DFT results

PBEsol gives monoclinic HgSc₂Se₂Te₂ [C2] (remark: without LO-TO splitting) a top zone-centre optical mode of 279 cm^-1.

PET-OMAD-S (machine-learned potential) predicts that Y2AuIn [P4/mmm] (remark: without LO-TO splitting) has a top zone-centre optical mode of 153 cm^-1.

PBEsol gives trigonal Hf₂TiSiC₄ [P3m1] (remark: without LO-TO splitting) a top zone-centre optical mode of 760 cm^-1.

PBEsol gives BaAu2SiSe2Te2 [C2] (on the lattice of BaAg2SiSe2Te2) (remark: without LO-TO splitting) a top zone-centre optical mode of 386 cm^-1.